Computed values

Q: What does r2SCAN+rVV10 give for isolated Ag(ads) at step B (triangular microfacet) of Cu(111) (remark: this method missed its lab check on barriers)?
A: The upper-terrace surface diffusion activation energy, hop mechanism is 0.040 eV, the diffusion barrier for hopping along the lower step edge is 0.302 eV, the hopping barrier for interlayer transport down the step, measured from the upper-edge site is 0.448 eV, the ΔEES for the hopping mechanism, ETS(descent) − ETS(terrace) is 0.416 eV, the activation energy for step descent via the exchange mechanism, starting at the upper edge is 0.292 eV and the EES (exchange), descent saddle relative to terrace saddle is 0.260 eV.

Q: What does RPBE give for a single ruthenium adatom at a B step with a triangular microfacet on Ru(0001), with Cu in every third edge site (remark: the same calculation in r2SCAN+rVV10 missed its lab check on barriers; functionals disagree on its spin; the added element's arrangement is assumed)?
A: The upper-terrace surface diffusion activation energy, hop mechanism is 0.740 eV, the diffusion barrier for hopping along the lower step edge is 0.853 eV, the hopping barrier for interlayer transport down the step, measured from the upper-edge site is 0.683 eV, the ΔEES for the hopping mechanism, ETS(descent) − ETS(terrace) is 0.197 eV, the activation energy for step descent via the exchange mechanism, starting at the upper edge is 0.269 eV and the EES (exchange), descent saddle relative to terrace saddle is -0.216 eV.

Q: What does r2SCAN+rVV10 give for a single Au adatom at an A step (with a square microfacet) of Co(0001) (remark: this method missed its lab check on barriers)?
A: The upper-terrace surface diffusion activation energy, hop mechanism is 0.106 eV, the diffusion barrier for hopping along the lower step edge is 0.287 eV, the hopping barrier for interlayer transport down the step, measured from the upper-edge site is 0.487 eV, the ΔEES for the hopping mechanism, ETS(descent) − ETS(terrace) is 0.319 eV, the activation energy for step descent via the exchange mechanism, starting at the upper edge is 0.278 eV and the EES (exchange), descent saddle relative to terrace saddle is 0.110 eV.

Q: What does r2SCAN+rVV10 give for an isolated Ir adatom at an Ru-alloyed B-type step edge on Ir(111) (Ru in alternate edge sites) (remark: this method missed its lab check on barriers; the slab's magnetism may be an artefact; the added element's arrangement is assumed)?
A: The upper-terrace surface diffusion activation energy, hop mechanism is 0.381 eV, the diffusion barrier for hopping along the lower step edge is 0.969 eV, the hopping barrier for interlayer transport down the step, measured from the upper-edge site is 0.341 eV, the ΔEES for the hopping mechanism, ETS(descent) − ETS(terrace) is -0.227 eV, the activation energy for step descent via the exchange mechanism, starting at the upper edge is 0.386 eV and the EES (exchange), descent saddle relative to terrace saddle is -0.182 eV.

Task: estimate the RPBE result for Rh adatom at a close-packed Mo(110) step (remark: the same calculation in r2SCAN+rVV10 missed its lab check on barriers).
Answer: upper-terrace surface diffusion activation energy, hop mechanism 0.662 eV, diffusion barrier for hopping along the lower step edge 0.444 eV, hopping barrier for interlayer transport down the step, measured from the upper-edge site 0.988 eV, ΔEES for the hopping mechanism, ETS(descent) − ETS(terrace) 0.566 eV, activation energy for step descent via the exchange mechanism, starting at the upper edge 0.989 eV and EES (exchange), descent saddle relative to terrace saddle 0.566 eV